Computed values

| Crystal | System | Functional | Remark | Binding energy of the dissolved species in the host (free gas as zero, negative if bound) [eV] | ΔZPE of dissolution [eV] |
|---|---|---|---|---|---|
| amorphous SiO2 of low density | one H2 molecule, at one cell's lowest site, centred 3.05 Å from the nearest atom of the undisturbed glass, closest contact H to O 2.75 Å | r2SCAN+rVV10 | not checked against measurements; the glass is a bond-switching model | -0.12 | 0.05 |